We ran r²SCAN+U on Na2CoSiO4 (Pc) and found that its largest local moment is 2.50 μB, its magnetic polarization J is 0.00 T and its energy of the lowest non-ferromagnetic order relative to the ferromagnetic state is -1 meV per magnetic atom. Experimentally, Na2CoSiO4 (phase not stated) has an ordered moment of 2.7 μB (for Co, 1.2 K).
When Ni3Ti5GeO15 (P21) is calculated with r²SCAN+U, the largest local moment is 1.67 μB, the magnetic polarization J is 0.00 T and the energy of the lowest non-ferromagnetic order relative to the ferromagnetic state is -2 meV per magnetic atom.